Simulation summary

When brucite-type H2CoO2 ((0001)-plane biaxial strain: -0.5%) is calculated with rev-vdW-DF2, the DOS spin polarization near E_F is -99.88 %, the maximum local spin moment is 2.610 μ_B, the strain energy is 0.110 meV atom⁻¹ and the avg. in-plane stress (+ = tension) is -0.818 GPa.

When Ag2GaAlO4 in P-6m2 is calculated with DFT-PBE, the computed smallest direct gap is 1.902 eV.

When AgInCuSn in Pm (+1.2% biaxial strain in the (001) plane) is calculated with DFT (LDA), the computed energy band gap is 0.00 eV.

We ran DFT-PBEsol on Mg2Cu4S3Te3 in P3m1 and found that its calculated density is 4.836 g/cm³, its mean nearest-neighbour distance is 2.329 Å, its lattice parameter a is 3.892 Å, its lattice parameter c is 20.46 Å and its average Cu-site bond length (4 nearest neighbors) is 2.428 Å.